Relaxed structures from a DFT study of these cases:
- C on Ga's site with added H near the interface of Si3N4 on the polar faces of GaN
- C on Ga's site near the interface of Si3N4 on the polar faces of GaN

They can include metastable forms and reference structures, such as a clean host or a free molecule. Learned potentials proposed many of the starting structures, and made any amorphous part.

A periodic cell (CGa74H21N146Si50, charge -3), relaxed in r2SCAN:
292
Lattice="11.4786 0 0 -0.4415 11.4701 0 -0.2932 -0.2245 23.9293" pbc="T T T"
H 7.264 10.341 0.01
N 10.159 1.212 0.433
N 0.022 6.627 0.523
N 9.169 4.393 0.673
N 6.974 1.955 0.786
N 3.813 2.702 0.839
N 0.74 3.559 0.839
N 6.103 4.962 0.76
N 10.516 9.621 0.788
N 4.285 11.08 0.777
N 1.661 0.413 0.861
N 3.028 5.768 0.87
N 8.261 7.338 0.891
N 5.224 8.065 0.871
N 2.134 8.851 0.856
N 7.406 10.402 1.006
Ga 8.725 2.471 1.278
Ga 10.095 7.819 1.329
Ga 0.376 1.669 1.381
Ga 5.674 3.151 1.425
Ga 10.927 4.877 1.444
Ga 4.726 6.25 1.427
Ga 1.752 7.02 1.391
Ga 0.8 10.169 1.433
Ga 9.225 10.963 1.357
Ga 6.519 0.268 1.466
Ga 3.348 0.886 1.473
Ga 2.557 4.077 1.481
Ga 7.826 5.54 1.454
Ga 6.964 8.609 1.53
Ga 3.891 9.33 1.498
N 8.783 2.477 3.294
N 10.039 7.809 3.275
N 9.217 10.893 3.34
N 6.517 0.184 3.411
N 3.443 0.928 3.419
N 0.333 1.739 3.358
N 5.624 3.233 3.375
N 2.542 3.99 3.419
N 10.949 4.848 3.377
N 7.838 5.502 3.35
N 4.784 6.303 3.389
N 1.652 7.086 3.377
N 6.952 8.614 3.417
N 3.883 9.361 3.41
N 0.759 10.098 3.409
Ga 1.644 0.434 4.013
Ga 10.075 1.196 4.026
Ga 6.999 1.981 3.988
Ga 3.871 2.718 4.046
Ga 0.768 3.513 4.033
Ga 9.187 4.253 4.001
Ga 6.077 5.008 4.031
Ga 2.991 5.798 3.998
Ga -0.118 6.645 4.043
Ga 8.275 7.303 4.026
Ga 2.107 8.861 4.04
Ga 10.482 9.539 4.034
Ga 7.442 10.398 4.022
Ga 5.208 8.075 4.064
Ga 4.329 11.148 4.072
N 9.204 4.25 5.949
N 8.115 7.252 5.861
N 1.647 0.438 5.982
N 10.102 1.109 5.991
N 7.002 1.966 5.954
N 3.861 2.724 5.995
N 0.759 3.562 5.991
N 6.05 4.976 5.965
N 2.981 5.803 5.959
N -0.141 6.853 6.044
N 5.166 8.095 5.992
N 2.15 8.899 5.982
N 7.454 10.378 5.97
N 4.341 11.166 6.016
N 10.573 9.258 6.07
Ga 7.845 5.545 6.533
Ga 6.993 8.571 6.54
Ga 6.576 0.184 6.62
Ga 3.423 0.95 6.643
Ga 8.777 2.445 6.599
Ga 5.649 3.211 6.607
Ga 2.548 4.023 6.622
Ga 10.92 4.887 6.629
Ga 4.771 6.292 6.594
Ga 1.746 7.134 6.623
Ga 3.899 9.383 6.637
Ga 0.353 1.739 6.653
C 10.561 7.928 6.681
Ga 0.827 10.122 6.678
Ga 9.235 10.745 6.67
N 10.086 7.729 7.911
N 7.882 5.55 8.483
N 4.789 6.297 8.548
N 7.001 8.642 8.498
N 6.577 0.19 8.585
N 3.46 0.979 8.603
N 0.4 1.748 8.627
N 8.785 2.481 8.554
N 5.674 3.234 8.562
N 2.583 4.033 8.581
N 11.006 4.851 8.572
N 1.734 7.122 8.551
N 3.905 9.37 8.58
N 0.844 10.182 8.617
N 9.278 10.849 8.611
Ga 8.386 7.378 8.941
Ga 9.221 4.306 9.114
Ga 6.141 5.027 9.144
Ga -0.082 6.739 9.133
Ga 5.255 8.09 9.135
Ga 10.108 1.185 9.21
Ga 7.014 1.98 9.196
Ga 3.907 2.765 9.227
Ga 0.826 3.547 9.248
Ga 3.014 5.82 9.207
Ga 7.495 10.388 9.201
Ga 4.343 11.153 9.185
Ga 1.714 0.46 9.312
Ga 2.136 8.892 9.262
Ga 10.609 9.509 9.39
N 8.413 7.402 10.919
N 9.222 4.348 11.047
N 6.174 5.012 11.099
N -0.024 6.629 11.073
N 5.279 8.064 11.079
N 4.309 11.113 11.132
N 10.081 1.27 11.152
N 7.012 1.972 11.173
N 3.929 2.791 11.196
N 3.032 5.825 11.157
N 2.168 8.869 11.224
N 7.479 10.412 11.177
N 1.775 0.474 11.318
N 0.85 3.54 11.252
Ga 10.982 4.883 11.641
Ga 10.156 7.996 11.644
N 10.619 9.884 11.608
Ga 6.52 0.155 11.718
Ga 8.794 2.582 11.693
Ga 7.922 5.665 11.655
Ga 4.829 6.268 11.694
Ga 7.059 8.589 11.657
Ga 3.545 1.001 11.839
Ga 5.71 3.255 11.777
Ga 1.694 7.075 11.818
Ga 3.963 9.295 11.754
Ga 0.367 1.729 11.863
Ga 2.614 4.077 11.921
Ga 9.164 11.044 11.948
Ga 0.968 10.16 12.1
H 0.199 1.571 13.407
N 6.108 -0.044 13.545
H 3.997 1.222 13.516
N 8.945 2.959 13.558
N 10.809 5.197 13.588
N 8.096 5.784 13.598
N 5.021 6.11 13.601
N 10.013 7.802 13.596
N 7.01 8.274 13.565
N 2.96 4.276 13.806
N 1.421 7.14 13.754
N 4.09 8.675 13.759
N 5.594 3.177 13.852
N 9.002 0.033 13.989
H -0.002 4.532 13.996
N 1.653 9.832 14.02
H 6.561 3.404 14.105
Si 9.159 4.583 14.061
Si 8.43 7.422 14.116
H 4.294 9.617 14.128
Si -0.21 6.843 14.242
Si 5.525 7.612 14.178
Si 4.573 4.653 14.342
H 0.445 2.663 14.442
Si 5.49 1.306 14.495
Si 2.418 8.332 14.495
H 9.308 10.993 14.505
Si 6.939 11.207 14.641
Si 8.794 1.734 14.726
N 0.559 3.386 15.163
N 7.196 1.398 15.268
Si 2.182 3.897 15.264
Si 0.917 10.592 15.277
N 1.517 0.803 15.512
N 9.205 4.341 15.737
N 10.686 10.63 15.684
N 3.372 2.722 15.847
N 8.484 7.865 15.841
N 4.63 0.42 15.912
N 10.079 1.839 15.921
N 5.713 7.643 15.901
N 6.588 10.174 15.934
N -0.377 6.79 16.008
N 4.715 4.823 16.083
Si 10.61 3.46 16.163
N 2.82 8.024 16.189
Si -0.115 0.801 16.269
Si 3.018 1.161 16.287
H 9.063 5.136 16.345
N 1.96 5.243 16.402
Si 7.053 8.588 16.43
Si 9.815 7.584 16.884
Si 4.397 7.914 16.903
N 1.304 10.031 16.926
Si 5.263 10.854 16.916
H 6.396 2.02 17.024
Si 4.545 3.328 16.968
Si 0.504 5.75 17.142
Si 3.459 5.383 17.198
Si -0.354 10.197 17.307
N 4.264 9.556 17.548
N 11.069 4.208 17.605
Si 2.526 9.15 17.609
N 5.697 2.341 17.705
H 6.819 6.036 17.823
N 2.585 1.347 17.931
N 10.311 8.91 17.939
N -0.149 0.316 17.997
N 9.401 6.434 18.08
N 4.085 6.68 18.102
N 7.097 8.757 18.148
N 6.857 0.112 18.172
N 3.507 3.989 18.192
H 2.032 0.611 18.342
H 8.749 2.133 18.608
N 0.611 6.738 18.583
Si 7.931 5.986 18.783
Si 2.675 2.725 18.932
Si 7.373 10.351 18.876
Si 10.059 3.88 19.041
Si 5.916 1.267 19.142
N 9.635 2.199 19.104
N 8.352 4.42 19.327
N 2.116 8.832 19.34
Si 10.362 0.683 19.411
Si 10.571 6.504 19.366
N 8.98 10.665 19.494
Si 10.109 9.287 19.64
Si 6.505 8.117 19.715
Si 4.283 6.263 19.824
N 4.975 -0.071 19.944
Si 1.609 7.253 19.94
N 1.299 3.02 19.955
N 3.812 2.289 20.116
N 10.928 4.967 20.065
N 5.427 4.888 20.161
N 7.499 6.849 20.236
N 2.571 5.846 20.267
N 9.899 7.761 20.311
N 4.899 7.911 20.273
N 6.636 9.746 20.31
N 6.399 2.467 20.358
Si 7.113 4.033 20.434
N 2.142 0.308 20.503
Si 1.119 4.638 20.614
N -0.027 9.879 20.59
Si 1.72 10.052 20.581
Si 3.775 0.73 20.794
Si 4.894 3.355 20.755
Si 4.78 9.732 20.801
Si 1.125 1.588 21.045
N 10.989 0.929 21.106
H -0.384 10.701 21.097
N 0.706 7.348 21.545
Si 8.696 7.358 21.467
H 0.168 8.213 21.513
N 3.137 9.868 21.669
Si 7.257 10.089 21.914
N 8.36 0.275 22.132
N 7.354 4.293 22.167
N 0.766 4.811 22.316
N 9.543 6.01 22.345
N 8.201 8.738 22.297
N 4.504 3.622 22.407
N 5.524 10.144 22.394
H 7.569 0.812 22.511
N 4.072 0.929 22.468
Si 9.816 1.232 22.514
N 1.665 2.288 22.529
N 10.115 3.019 22.505
H 5.484 6.096 22.553
Si -0.165 6.226 22.653
Si 8.961 4.378 22.839
Si 0.364 3.335 23.049
Si 5.774 4.703 22.952
Si 4.045 10.818 22.967
Si 3.414 2.392 23.053
H 10.174 9.412 23.695
H 7.907 7.25 23.81
H 4.949 7.882 23.781
H 1.879 8.63 23.762

A periodic cell (CGa74H21N146Si50, charge -3), relaxed in r2SCAN:
292
Lattice="11.4786 0 0 -0.4415 11.4701 0 -0.2932 -0.2245 23.9293" pbc="T T T"
H 7.221 10.311 0.005
N 10.167 1.226 0.415
N 0.042 6.63 0.492
N 9.179 4.405 0.659
N 10.543 9.649 0.722
N 1.686 0.432 0.822
N 6.987 1.963 0.776
N 3.833 2.712 0.83
N 0.76 3.566 0.817
N 6.127 4.973 0.754
N 3.057 5.775 0.834
N 2.166 8.86 0.815
N 4.3 11.087 0.773
N 8.279 7.351 0.867
N 5.256 8.075 0.88
N 7.412 10.403 0.991
Ga 10.124 7.843 1.245
Ga 8.736 2.49 1.257
Ga 1.781 7.03 1.349
Ga 9.234 10.97 1.305
Ga 0.398 1.675 1.358
Ga 5.691 3.165 1.417
Ga 10.944 4.877 1.406
Ga 7.846 5.561 1.447
Ga 4.745 6.259 1.419
Ga 0.834 10.183 1.382
Ga 6.53 0.276 1.456
Ga 3.365 0.899 1.464
Ga 2.578 4.091 1.462
Ga 6.994 8.612 1.545
Ga 3.913 9.335 1.495
N 10.105 7.844 3.174
N 0.353 1.745 3.33
N 8.794 2.498 3.267
N 10.961 4.837 3.319
N 1.685 7.094 3.327
N 0.805 10.117 3.35
N 9.223 10.925 3.277
N 6.532 0.197 3.401
N 3.464 0.948 3.41
N 5.651 3.264 3.371
N 2.562 4.009 3.399
N 7.877 5.554 3.359
N 4.806 6.317 3.382
N 7.01 8.609 3.444
N 3.913 9.362 3.411
Ga 1.663 0.44 4
Ga 10.09 1.218 3.991
Ga 7.014 1.998 3.974
Ga 3.892 2.741 4.036
Ga 0.788 3.522 4.002
Ga 9.21 4.266 3.979
Ga 6.111 5.042 4.024
Ga 3.006 5.818 3.992
Ga -0.092 6.637 3.972
Ga 8.406 7.348 3.975
Ga 2.118 8.861 4.019
Ga 10.514 9.585 3.958
Ga 7.465 10.424 4.007
Ga 5.245 8.083 4.061
Ga 4.342 11.158 4.062
N 7.009 1.99 5.938
N 9.216 4.267 5.928
N -0.31 6.811 5.923
N 8.666 7.424 5.918
N 10.446 9.276 5.938
N 1.639 0.413 5.969
N 10.101 1.148 5.956
N 3.893 2.758 5.985
N 0.772 3.569 5.958
N 6.155 5.086 5.965
N 2.964 5.846 5.954
N 5.298 8.097 5.993
N 2.139 8.878 5.965
N 7.468 10.407 5.955
N 4.345 11.161 6.002
C 10.091 7.833 6.424
Ga 6.572 0.203 6.606
Ga 3.423 0.956 6.62
Ga 0.362 1.744 6.625
Ga 8.78 2.471 6.587
Ga 5.688 3.271 6.592
Ga 2.554 4.047 6.606
Ga 10.937 4.899 6.592
Ga 7.969 5.625 6.563
Ga 4.771 6.321 6.599
Ga 1.597 7.13 6.596
Ga 7.124 8.605 6.579
Ga 3.916 9.363 6.614
Ga 0.737 10.063 6.635
Ga 9.254 10.788 6.62
N 8.764 2.521 8.541
N 5.676 3.261 8.544
N 10.988 4.846 8.543
N 7.904 5.613 8.496
N 4.787 6.308 8.546
N 1.699 7.111 8.533
N 7.024 8.633 8.517
N 6.56 0.201 8.569
N 3.451 0.984 8.577
N 0.388 1.756 8.601
N 2.575 4.039 8.566
N 3.896 9.364 8.555
N 0.822 10.171 8.603
N 9.23 10.924 8.575
Ga 9.211 4.333 9.137
Ga 6.148 5.048 9.146
Ga 5.254 8.099 9.138
Ga 10.085 1.245 9.196
Ga 6.999 1.992 9.188
Ga 3.903 2.772 9.208
Ga 0.821 3.547 9.24
Ga 3.006 5.826 9.195
Ga -0.057 6.644 9.205
Ga 8.364 7.388 9.183
Ga 2.127 8.872 9.236
Ga 7.467 10.4 9.198
Ga 4.325 11.151 9.168
Ga 1.709 0.466 9.281
N 10.125 7.974 9.361
Ga 10.571 9.761 9.381
N 10.056 1.259 11.143
N 9.196 4.348 11.07
N 6.137 4.98 11.101
N 3.031 5.801 11.146
N 0.032 6.541 11.146
N 8.222 7.335 11.118
N 5.229 8.067 11.081
N 4.283 11.101 11.116
N 6.994 1.962 11.164
N 3.904 2.76 11.178
N 0.835 3.506 11.248
N 2.136 8.835 11.203
N 7.448 10.396 11.169
N 1.741 0.44 11.292
Ga 10.091 7.891 11.522
N 10.579 9.834 11.453
Ga 6.492 0.149 11.708
Ga 8.772 2.574 11.702
Ga 10.97 4.836 11.69
Ga 4.812 6.261 11.693
Ga 6.976 8.601 11.734
Ga 3.509 0.976 11.834
Ga 5.676 3.23 11.773
Ga 7.846 5.607 11.756
Ga 3.918 9.291 11.752
Ga 0.351 1.703 11.852
Ga 2.603 4.055 11.91
Ga 1.706 7.036 11.852
Ga 9.137 11.018 11.915
Ga 0.927 10.116 12.053
H 0.173 1.53 13.396
N 6.095 -0.074 13.534
H 4.014 1.222 13.537
N 8.929 2.951 13.568
N 10.778 5.182 13.623
N 5.004 6.114 13.6
N 9.995 7.801 13.556
N 6.976 8.298 13.629
N 8.057 5.766 13.681
N 5.593 3.182 13.837
N 2.956 4.261 13.798
N 1.415 7.118 13.776
N 4.062 8.671 13.77
N 9 0.004 13.967
H -0.029 4.527 14.045
N 1.603 9.81 13.996
H 6.562 3.405 14.084
Si 9.135 4.569 14.105
Si 8.419 7.427 14.114
H 4.266 9.616 14.13
Si -0.235 6.846 14.226
Si 5.498 7.61 14.203
Si 4.571 4.646 14.333
H 0.44 2.646 14.444
Si 5.467 1.281 14.482
Si 2.394 8.324 14.501
H 9.3 10.97 14.495
Si 6.928 11.179 14.626
Si 8.784 1.712 14.72
N 0.556 3.367 15.166
N 7.188 1.371 15.251
Si 2.181 3.885 15.258
Si 0.904 10.584 15.266
N 1.514 0.794 15.506
N 10.677 10.623 15.683
N 3.368 2.71 15.845
N 9.192 4.307 15.775
N 8.485 7.873 15.841
N 4.622 0.399 15.918
N 10.073 1.82 15.915
N 5.698 7.629 15.921
N 6.577 10.166 15.937
N -0.386 6.789 16.001
N 4.71 4.814 16.076
Si 10.608 3.438 16.172
N 2.809 8.027 16.197
Si -0.116 0.792 16.264
Si 3.017 1.148 16.284
H 9.062 5.11 16.375
N 1.958 5.235 16.394
Si 7.045 8.581 16.425
Si 9.811 7.583 16.88
Si 4.385 7.91 16.916
N 1.3 10.031 16.918
Si 5.258 10.844 16.918
H 6.391 2.006 17.011
Si 4.544 3.319 16.959
Si 0.501 5.748 17.129
Si 3.456 5.373 17.192
Si -0.356 10.192 17.303
N 11.077 4.199 17.606
Si 2.52 9.154 17.608
N 4.26 9.55 17.561
N 5.698 2.332 17.696
H 6.817 6.033 17.821
N 2.584 1.336 17.929
N 10.313 8.907 17.94
N -0.148 0.311 17.996
N 9.401 6.431 18.076
N 4.074 6.67 18.103
N 7.098 8.752 18.146
N 6.862 0.107 18.17
N 3.508 3.98 18.186
H 2.027 0.604 18.34
H 8.751 2.13 18.61
N 0.612 6.734 18.573
Si 7.931 5.983 18.779
Si 2.674 2.718 18.924
Si 7.376 10.346 18.871
Si 10.062 3.878 19.036
Si 5.923 1.263 19.133
N 9.637 2.197 19.106
N 8.355 4.417 19.321
N 2.111 8.832 19.338
Si 10.363 0.679 19.408
Si 10.573 6.503 19.356
N 8.981 10.662 19.497
Si 10.113 9.287 19.639
Si 6.506 8.114 19.709
Si 4.282 6.259 19.819
N 4.979 -0.071 19.941
N 1.295 3.014 19.944
Si 1.61 7.249 19.928
N 3.806 2.292 20.119
N 10.93 4.967 20.059
N 5.43 4.887 20.155
N 7.501 6.847 20.233
N 6.399 2.465 20.349
N 2.57 5.841 20.26
N 9.904 7.759 20.305
N 4.9 7.907 20.269
N 6.638 9.743 20.306
Si 7.115 4.03 20.424
N 2.146 0.304 20.501
Si 1.124 4.636 20.597
N -0.026 9.878 20.597
Si 1.721 10.049 20.582
Si 4.896 3.354 20.747
Si 3.778 0.73 20.79
Si 4.784 9.73 20.795
Si 1.131 1.587 21.038
N 10.992 0.928 21.108
H -0.383 10.7 21.101
N 0.712 7.349 21.534
Si 8.7 7.358 21.456
H 0.175 8.215 21.503
N 3.142 9.867 21.668
Si 7.262 10.089 21.906
N 8.364 0.277 22.128
N 7.362 4.292 22.157
N 0.777 4.812 22.298
N 9.55 6.012 22.333
N 8.206 8.737 22.29
N 4.518 3.624 22.402
N 5.53 10.142 22.391
H 7.574 0.809 22.515
N 4.08 0.93 22.463
Si 9.815 1.243 22.499
N 1.678 2.292 22.517
N 10.123 3.026 22.493
H 5.496 6.1 22.546
Si -0.155 6.223 22.628
Si 8.97 4.384 22.823
Si 5.786 4.707 22.943
Si 3.427 2.395 23.044
Si 0.379 3.34 23.031
Si 4.052 10.82 22.961
H 10.208 9.458 23.63
H 1.937 8.641 23.723
H 7.886 7.269 23.789
H 4.993 7.9 23.79

A periodic cell (CGa74H21N146Si50, charge -2, net moment 1 μB), relaxed in r2SCAN:
292
Lattice="11.4786 0 0 -0.4415 11.4701 0 -0.2932 -0.2245 23.9293" pbc="T T T"
H 7.295 10.323 0.019
N 10.153 1.216 0.443
N 0.016 6.631 0.54
N 9.17 4.399 0.684
N 6.977 1.959 0.784
N 3.815 2.707 0.839
N 0.738 3.567 0.846
N 6.105 4.97 0.761
N 10.52 9.622 0.802
N 4.285 11.083 0.777
N 1.66 0.415 0.868
N 3.022 5.779 0.883
N 8.273 7.344 0.908
N 5.234 8.07 0.878
N 2.133 8.852 0.869
N 7.415 10.402 1.016
Ga 8.725 2.483 1.267
Ga 0.38 1.676 1.381
Ga 5.675 3.157 1.418
Ga 4.725 6.256 1.425
Ga 1.745 7.024 1.411
Ga 10.1 7.826 1.355
Ga 0.804 10.173 1.443
Ga 9.232 10.961 1.364
Ga 6.52 0.268 1.453
Ga 3.351 0.891 1.468
Ga 2.56 4.082 1.48
Ga 10.93 4.886 1.451
Ga 7.824 5.549 1.461
Ga 6.972 8.608 1.545
Ga 3.895 9.331 1.497
N 8.787 2.482 3.28
N 10.043 7.824 3.307
N 6.52 0.187 3.401
N 3.449 0.935 3.413
N 0.335 1.748 3.356
N 5.628 3.239 3.368
N 2.545 3.996 3.418
N 10.948 4.864 3.386
N 7.841 5.516 3.362
N 4.783 6.307 3.388
N 1.638 7.087 3.405
N 6.962 8.61 3.434
N 3.886 9.362 3.41
N 0.762 10.105 3.424
N 9.223 10.897 3.35
Ga 1.653 0.447 4.009
Ga 10.079 1.208 4.017
Ga 6.999 1.985 3.972
Ga 3.876 2.724 4.039
Ga 0.773 3.524 4.026
Ga 9.185 4.256 3.993
Ga 6.076 5.013 4.026
Ga 2.992 5.803 4
Ga 2.111 8.864 4.046
Ga 7.438 10.403 4.016
Ga -0.131 6.658 4.097
Ga 8.287 7.309 4.059
Ga 5.209 8.077 4.063
Ga 10.491 9.551 4.059
Ga 4.332 11.151 4.063
N 7.005 1.971 5.94
N 9.201 4.25 5.94
N 8.176 7.269 5.911
N 1.665 0.462 5.977
N 10.104 1.131 5.98
N 3.871 2.734 5.989
N 0.762 3.576 5.982
N 6.06 4.983 5.961
N 2.987 5.807 5.96
N 5.181 8.094 5.99
N 2.158 8.899 5.987
N 7.452 10.382 5.962
N 4.346 11.168 6.006
N -0.18 6.881 6.134
N 10.585 9.325 6.125
Ga 7.848 5.546 6.531
Ga 7.001 8.572 6.542
Ga 6.574 0.192 6.606
Ga 3.438 0.961 6.636
Ga 0.36 1.75 6.64
Ga 8.772 2.453 6.589
Ga 5.655 3.217 6.601
Ga 2.555 4.028 6.616
Ga 10.912 4.881 6.616
Ga 4.776 6.293 6.591
Ga 1.743 7.133 6.626
Ga 3.912 9.383 6.628
Ga 9.223 10.782 6.638
Ga 0.852 10.148 6.662
C 10.581 8.007 6.774
N 10.253 7.912 8.196
N 8.777 2.483 8.544
N 7.896 5.547 8.48
N 4.808 6.29 8.545
N 7.015 8.63 8.498
N 6.57 0.192 8.57
N 3.466 0.975 8.596
N 0.403 1.736 8.614
N 5.679 3.233 8.556
N 2.59 4.024 8.577
N 11.004 4.809 8.556
N 1.77 7.105 8.557
N 3.923 9.366 8.57
N 0.873 10.172 8.618
N 9.243 10.883 8.584
Ga 8.402 7.362 8.944
Ga 9.214 4.294 9.117
Ga 6.15 5.021 9.144
Ga -0.009 6.618 9.096
Ga 5.267 8.08 9.134
Ga 10.104 1.214 9.198
Ga 7.01 1.976 9.194
Ga 3.915 2.758 9.228
Ga 0.843 3.522 9.245
Ga 3.046 5.801 9.208
Ga 7.463 10.385 9.184
Ga 4.344 11.15 9.184
Ga 1.731 0.467 9.309
Ga 2.173 8.874 9.251
Ga 10.603 9.665 9.25
N 8.413 7.393 10.922
N 9.222 4.336 11.044
N -0.039 6.652 11.022
N 10.086 1.242 11.142
N 6.172 5 11.099
N 5.278 8.049 11.076
N 4.302 11.104 11.129
N 7.013 1.962 11.169
N 3.925 2.772 11.195
N 0.848 3.538 11.246
N 3.029 5.808 11.155
N 2.182 8.845 11.204
N 7.458 10.396 11.154
N 1.753 0.453 11.313
N 10.598 9.744 11.295
Ga 10.98 4.883 11.625
Ga 6.512 0.149 11.719
Ga 8.795 2.562 11.696
Ga 7.913 5.649 11.655
Ga 4.826 6.256 11.699
Ga 10.12 7.915 11.702
Ga 7.049 8.577 11.657
Ga 5.706 3.241 11.782
Ga 1.696 7.062 11.806
Ga 3.97 9.287 11.757
Ga 3.535 0.982 11.856
Ga 0.363 1.726 11.865
Ga 2.618 4.063 11.926
Ga 9.165 10.989 11.862
Ga 0.951 10.116 12.022
H 0.197 1.578 13.406
N 6.106 -0.05 13.544
H 3.974 1.202 13.509
N 8.954 2.954 13.552
N 10.81 5.208 13.569
N 8.107 5.789 13.591
N 5.021 6.104 13.602
N 10.014 7.825 13.611
N 7.003 8.271 13.565
N 1.416 7.128 13.738
N 2.958 4.273 13.807
N 4.078 8.675 13.754
N 5.59 3.164 13.856
N 9.009 0.016 13.972
H 0.004 4.543 13.98
N 1.6 9.813 13.987
H 6.557 3.39 14.11
Si 9.162 4.579 14.055
Si 8.418 7.423 14.127
H 4.285 9.615 14.128
Si 5.515 7.609 14.182
Si 4.569 4.648 14.348
Si -0.206 6.841 14.252
H 0.44 2.667 14.438
Si 5.503 1.299 14.505
Si 2.402 8.332 14.485
H 9.312 10.981 14.495
Si 6.947 11.194 14.634
Si 8.804 1.721 14.716
N 0.552 3.396 15.153
N 7.206 1.389 15.259
Si 2.178 3.896 15.266
Si 0.902 10.59 15.263
N 1.512 0.8 15.507
N 9.209 4.344 15.728
N 10.675 10.632 15.684
N 3.365 2.721 15.848
N 8.478 7.862 15.843
N 4.63 0.421 15.908
N 10.08 1.839 15.918
N 5.706 7.641 15.9
N 6.585 10.17 15.931
N -0.381 6.788 16.009
N 4.711 4.82 16.086
Si 10.608 3.46 16.161
N 2.812 8.026 16.178
Si -0.117 0.8 16.274
Si 3.013 1.159 16.285
H 9.056 5.136 16.338
N 1.954 5.244 16.401
Si 7.046 8.586 16.434
Si 9.81 7.582 16.89
Si 4.386 7.913 16.899
N 1.297 10.027 16.912
Si 5.261 10.851 16.915
H 6.395 2.021 17.031
Si 4.538 3.325 16.972
Si 0.5 5.746 17.148
Si 3.453 5.38 17.2
Si -0.358 10.195 17.305
N 4.256 9.556 17.542
N 11.065 4.205 17.606
Si 2.517 9.151 17.605
N 5.691 2.338 17.707
H 6.812 6.036 17.827
N 2.58 1.344 17.931
N 10.307 8.909 17.94
N -0.152 0.313 18.002
N 9.396 6.431 18.082
N 4.074 6.682 18.101
N 6.852 0.109 18.172
N 3.499 3.987 18.194
N 7.092 8.755 18.151
H 2.031 0.606 18.344
H 8.744 2.129 18.627
N 0.604 6.737 18.586
Si 7.925 5.984 18.787
Si 2.667 2.723 18.935
Si 7.369 10.35 18.878
Si 10.055 3.877 19.044
Si 5.912 1.265 19.143
N 9.634 2.197 19.115
N 8.348 4.418 19.329
N 2.107 8.835 19.338
Si 10.357 0.679 19.418
Si 10.565 6.502 19.369
N 8.975 10.662 19.5
Si 10.105 9.286 19.643
Si 6.5 8.116 19.717
Si 4.276 6.264 19.825
N 4.97 -0.072 19.946
Si 1.602 7.255 19.944
N 1.291 3.019 19.962
N 3.804 2.291 20.121
N 10.922 4.966 20.07
N 5.423 4.889 20.163
N 7.495 6.849 20.241
N 2.564 5.848 20.271
N 9.895 7.76 20.314
N 4.893 7.911 20.273
N 6.632 9.745 20.312
N 6.393 2.466 20.36
Si 7.11 4.03 20.436
N 2.135 0.31 20.508
Si 1.114 4.64 20.618
N -0.032 9.879 20.594
Si 1.714 10.053 20.582
Si 3.769 0.731 20.796
Si 4.889 3.356 20.755
Si 4.775 9.731 20.802
N 10.982 0.926 21.124
Si 1.12 1.589 21.054
H -0.391 10.696 21.107
Si 8.691 7.359 21.47
H 0.161 8.218 21.519
N 0.7 7.353 21.556
N 3.132 9.869 21.671
Si 7.25 10.087 21.915
N 8.354 0.275 22.142
N 7.354 4.293 22.171
N 0.762 4.816 22.323
N 8.198 8.739 22.305
N 4.503 3.626 22.409
N 9.54 6.014 22.355
N 5.52 10.142 22.397
H 7.561 0.81 22.518
N 4.067 0.93 22.471
Si 9.802 1.239 22.515
N 1.66 2.29 22.539
N 10.111 3.021 22.517
H 5.484 6.103 22.554
Si -0.169 6.23 22.66
Si 8.959 4.383 22.845
Si 5.773 4.709 22.95
Si 4.041 10.819 22.964
Si 3.413 2.395 23.052
Si 0.362 3.341 23.055
H 10.176 9.403 23.709
H 7.928 7.262 23.827
H 4.967 7.892 23.787
H 1.872 8.624 23.775
